Simulation summary

Nb on W's site in WN2 (Fd-3m) was studied in r²SCAN with HSE06 band edges, where its unpaired electron count at charge 0 equals 1 and its unpaired electron count at charge -1 equals 0.00.

Within r²SCAN with HSE06 band edges, the F_O defect in trigonal Fr3LuP2O8 (P-3m1, No. 164) (2d (1/3, 2/3, z) with z = 0.87, growth limit where the defect's ΔHf is lowest) is found to have an energy of defect formation with the Fermi level at the gap centre of 0.51 eV.